* A-lanthanum sesquioxide, N(O)-Zr(La), charge +3, spin 1/2, on the O site with 4 La at a mean 2.39 Å, about C1 symmetry, nucleus: La with 6 O at 2.33 to 2.74 Å and 1 N at 2.57 Å, 2.57 Å from the atom with the most spin: HSE06 (remark: the isotropic part lacks core polarization) isotropic hyperfine constant a_iso of ¹³⁹La -9.65 MHz, anisotropic ¹³⁹La hyperfine coupling constant b (A∥ = a + 2b) 1.55 MHz
* monoclinic HfO2 (P21/c), La on Hf's site next to Ta on Hf's site, charge +1, spin 1/2, about C1 symmetry, nucleus: La with 7 O at 2.29 to 2.42 Å, part of the defect, 2.35 Å from the atom with the most spin: PBEsol on HSE06 geometries (remark: the isotropic part lacks core polarization) isotropic hyperfine constant a_iso of ¹³⁹La 94.1 MHz, anisotropic ¹³⁹La hyperfine coupling constant b (A∥ = a + 2b) 46.7 MHz